{"compound": "YInGa₃Al₃N₈", "space_group": "Pm, #6", "method": "DFT-PBE", "remark": "doubtful: it includes the strain energy of another functional's geometry", "E_f [eV atom⁻¹]": -0.80}
{"compound": "AlGa₃Te₂Se₂", "space_group": "Cm, #8", "method": "PBE+D3(BJ)", "E_f [eV atom⁻¹]": -0.43}
{"compound": "Mo2As2O", "space_group": "R-3m", "method": "DFT-PBE", "average DOS within approximately ±0.2 eV of the Fermi level [states/eV per atom]": 0.715}
{"compound": "TiOCl", "space_group": "Pmmn, #59", "system": "ultrathin sheet, 1L", "method": "rVV10", "cleavage energy E_cl [J/m^2]": 0.29}
{"compound": "GeBiSbTe4", "space_group": "R3m", "system": "sheet, 1 layer", "method": "optB86b-vdW", "remark": "doubtful: it includes the strain energy of another functional's geometry", "E_f [eV atom⁻¹]": -0.08}
{"compound": "Al₃BN₄", "system": "ultrathin sheet", "method": "DFT-PBEsol", "computed E_gap [eV]": 2.98}
{"compound": "Mg₃Cd₃SeTe₅", "space_group": "P3m1, #156", "system": "substitutional In on the Cd site (In_Cd) (site 2 of 3), doped with 11.1% indium", "method": "DFT-PBEsol", "remark": "doubtful", "net spin magnetization integrated over the cell [μ_B]": 0.331, "maximum local spin moment [μ_B]": 0.051}
{"compound": "anatase-type ZrO2", "space_group": "I41/amd", "system": "(110) surface, 4.2 Å film", "method": "DFT-PBE", "ionization potential [eV]": 5.26}
{"compound": "CoSi", "system": "(001)-oriented film, ~9 Å thick, outermost Co replaced by Ru", "method": "DFT-PBE", "D(E_F) [states/eV per atom]": 0.574}
{"compound": "AlB2-type HfB₂", "system": "neutral B vacancy defect (Vac_B), in the hafnium-rich limit, using a cell of 24 atoms", "method": "DFT-PBEsol", "formation energy [eV]": 2.18}
{"compound": "VW2Si6", "space_group": "Fmmm", "system": "(001) surface, 13.6 Å film", "method": "WC", "workfunction [eV]": 4.28}
{"compound": "β-LiPb", "space_group": "Pm3̄m, #221", "system": "(110) slab, 5.0 Å slab", "method": "DFT-PBE", "average DOS within approximately ±0.2 eV of the Fermi level [states/eV per atom]": 0.645}